DFT results

clean Ir(111) surface, surface Ir atom (bonded to 9 Ir, and to C and B of the adsorbate; 0.2 Å above the adsorbate-free surface's top heavy atom) beside reacted BMe3 (split into C2H6B (on Ir) and CH3 (on Ir)), coverage 0.98 per nm² | r2SCAN ΔSCF on r2SCAN+rVV10 geometries (remark: its lab check passed, but had no case like this; other products may be lower) | core-level Ir 4f7/2 binding energy (from the Fermi level, calibrated to one measured line): 60.56 eV | core-level Ir 4f7/2 binding-energy shift (relative to the substrate's own line): -0.25 eV | initial-state part of the Ir 4f7/2 shift (relative to the substrate's own line): -0.43 eV | final-state (screening) part of the Ir 4f7/2 shift (relative to the substrate's own line): 0.18 eV